HSE06 hybrid DFT predicts that Au1 Cu2 Zn1 (Pmm2, #25) has a density of states within about 0.4 eV of the Fermi level of 0.235 states/eV per atom.
vdW-DF-cx predicts that substitutional P on the C site in C1 Mg2 N1 Ti4 (P-3m1, #164) (on 1 of 4 sublattice sites) has a density of states within about 0.4 eV of the Fermi level of 0.706 states/eV per atom.
optB88-vdW gives Zn substituting for Ge (site 2 of 3) in IrGe4 (P3121) (1 in 24) a density of states within about 0.4 eV of the Fermi level of 0.289 states/eV per atom.
HSE06 hybrid DFT gives substitutional Se on the Ru site in pyrite-type ruthenium dioxide (x_Se = 12.5%) a density of states within about 0.4 eV of the Fermi level of 0.230 states/eV per atom.
HSE06 hybrid DFT predicts that a neutral missing O atom (next to 1 W) in Ag1 O6 Sr2 W1 (C2/m, #12) (30-atom supercell) (remark: doubtful: a missing or small moment may come from starting with too little spin, or none) has a density of states within about 0.4 eV of the Fermi level of 0.096 states/eV per atom.
r²SCAN+SOC predicts that substitutional Ag on the Mg site in Au1 Mg1 Sc2 (P4/mmm, #123) (x_Ag = 12.5%) has a density of states within about 0.4 eV of the Fermi level of 0.601 states/eV per atom.
HSE12s gives Bi substituting for Te (site 2 of 3) in a sheet of Hf2TaS3Te3 (1 in 9) a density of states within about 0.4 eV of the Fermi level of 0.333 states/eV per atom.
HSE06 hybrid DFT gives substitutional Al on the Zn site in Rh1 Y6 Zn1 (C2/m, #12) (on 1 of 4 sublattice sites) a density of states within about 0.4 eV of the Fermi level of 0.907 states/eV per atom.